First-principles data

MnNb3O6 (C2/m, monoclinic) by r²SCAN → formation energy from the elements -2.52 eV/atom
Ba2ZnF6 (I4/mmm, tetragonal) by r²SCAN → formation energy from the elements -3.66 eV/atom
NaGdS2 (R-3m) by r²SCAN → formation energy from the elements -2.10 eV/atom
Sr4Ir0.75Rh0.25O6 (R-3c, rhombohedral), random solid solution by r²SCAN → formation energy from the elements -2.51 eV/atom
La2GeBrCl (P3m1, trigonal) by r2SCAN+rVV10 → formation energy from the elements -1.87 eV/atom
YNi4In (F-43m, cubic) by r²SCAN → formation energy from the elements -0.36 eV/atom
CuxAg1−xCrSe2 (x = 0.25) (R3m, rhombohedral), random solid solution by r²SCAN → formation energy from the elements -0.57 eV/atom
AgBiP2Se6 (R-3) by r2SCAN+rVV10 → formation energy from the elements -0.24 eV/atom
MgxZn1−xTe (x = 0.756) (F-43m, cubic), random solid solution by r2SCAN+rVV10 → formation energy from the elements -0.90 eV/atom
spinel MgSc2S4 by r²SCAN → formation energy from the elements -2.06 eV/atom
CaGa4O7 (C2/c, monoclinic) by r²SCAN → formation energy from the elements -2.31 eV/atom
YScO3 (Ibca, orthorhombic) by r²SCAN → formation energy from the elements -3.83 eV/atom
Ca2ScRuO6 (P2_1/c, monoclinic) by r²SCAN → formation energy from the elements -2.77 eV/atom
FexIn1−xPO4 (x = 0.25) (Cmcm, orthorhombic), random solid solution by r2SCAN+U → formation energy from the elements -2.31 eV/atom
GaMoO4 (I4_1md, tetragonal) by r2SCAN+U → formation energy from the elements -2.03 eV/atom
Pd0.733Zn0.267Cu (Pm-3m), random alloy by r²SCAN (remark: The cell didn't keep the structure that is given, since its atoms lie 0.32 Å (rms) from their sites and it was strained by 10%, so its values are those of a distorted form) → formation energy from the elements -0.18 eV/atom